Calculated properties

Fe$_{3}$Al$_{2}$Ge (#194) by PBEsol+DMFT → maximum dynamically screened moment of a d shell in the paramagnetic state 1.203 μ_B, largest unscreened (instantaneous) d-shell local moment 2.021 μ_B, quasiparticle mass renormalisation 3.099
CaNiCN (#129) by PBEsol+DMFT → maximum dynamically screened moment of a d shell in the paramagnetic state 0.016 μ_B, largest unscreened (instantaneous) d-shell local moment 0.829 μ_B
CaCoTeO5 (C2/c), (010) surface, 9.2 Å film by PBEsol+DMFT → maximum dynamically screened moment of a d shell in the paramagnetic state 2.886 μ_B, largest unscreened (instantaneous) d-shell local moment 2.921 μ_B
BaLaTi$_{2}$O$_{5}$ (#123), neutral Ti$_\text{La}$ center, 36-site supercell by PBEsol+DMFT → maximum dynamically screened moment of a d shell in the paramagnetic state 0.683 μ_B, largest unscreened (instantaneous) d-shell local moment 1.619 μ_B
HfNbTi2O8 (Pmm2), neutral O vacancy (site 5 of 8), 24-atom cell by PBEsol+DMFT → maximum dynamically screened moment of a d shell in the paramagnetic state 0.538 μ_B, largest unscreened (instantaneous) d-shell local moment 1.541 μ_B
Ca$_{5}$CoO$_{6}$ (#12), neutral H$_\text{i}$ center, 36-site supercell by PBEsol+DMFT → maximum dynamically screened moment of a d shell in the paramagnetic state 2.923 μ_B, largest unscreened (instantaneous) d-shell local moment 2.939 μ_B
manganese aluminum (#221) by PBEsol+DMFT → maximum dynamically screened moment of a d shell in the paramagnetic state 2.485 μ_B, largest unscreened (instantaneous) d-shell local moment 2.914 μ_B
TaNi$_{3}$ (#194), (0001) slab, slab thickness = 8.5 Å by PBEsol+DMFT → maximum dynamically screened moment of a d shell in the paramagnetic state 0.044 μ_B, largest unscreened (instantaneous) d-shell local moment 1.032 μ_B, quasiparticle mass renormalisation 1.174
iron diboride, (10-10)-oriented slab, roughly 10 Å in thickness, outermost Fe sites occupied by Mn by PBEsol+DMFT → maximum dynamically screened moment of a d shell in the paramagnetic state 1.077 μ_B, largest unscreened (instantaneous) d-shell local moment 2.146 μ_B, quasiparticle mass renormalisation 1.842
MnPd (#123) by PBEsol+DMFT (remark: not the ground state) → maximum dynamically screened moment of a d shell in the paramagnetic state 3.935 μ_B, largest unscreened (instantaneous) d-shell local moment 4.019 μ_B
Ni3Cu (R-3m) by PBEsol+DMFT → maximum dynamically screened moment of a d shell in the paramagnetic state 0.325 μ_B, largest unscreened (instantaneous) d-shell local moment 1.041 μ_B, quasiparticle mass renormalisation 2.199
V$_{2}$Pd$_{9}$Bi (#123) by PBEsol+DMFT → maximum dynamically screened moment of a d shell in the paramagnetic state 1.940 μ_B, largest unscreened (instantaneous) d-shell local moment 2.544 μ_B